Simulation summary

We ran r²SCAN+rVV10 on a surface As atom (bonded to 3 Ga, and to Si of the adsorbate; 0.4 Å below the adsorbate-free surface's top heavy atom) beside reacted SiH2Cl2 (split into ClH2Si (on As) and Cl (on Ga)) on clean GaAs(110) (θ = 0.74 nm⁻²) (remark: other products may be lower) and found that its smallest bonded As–Ga distance is 2.45 Å, its distance from As to its farthest bonded Ga neighbor is 2.55 Å and its d(As–Si_ads) is 2.33 Å.